First-principles data

Ba3Mg6CuAg2In3 (Fmm2) was studied in LDA (remark: doubtful: it includes the strain energy of another functional's geometry), where its ΔE_mix vs. I4mm BaMg2AgIn and I4mm BaMg2CuIn equals 0.234 meV/atom.